DFT results

We ran HSE06 ΔSCF on r²SCAN+rVV10 geometries on a C atom (in C5H8O2; bonded to O and 3 C; C-O 1.42 Å, C-C 1.49 to 1.52 Å) of reacted acetylacetone (enol) (turned into C6H11O2 (with CH3 from the slab, on Si)) on amorphous SiO2 with 4.1 Si-CH3 per nm² (coverage 0.69 per nm²) (remark: its lab check passed, but had no case like this; one small patch, and a learned potential made the glass; other products may be lower) and found that its C 1s binding energy (referenced to the vacuum level of the adsorbate-free surface, calibrated to one measured line) is 291.45 eV.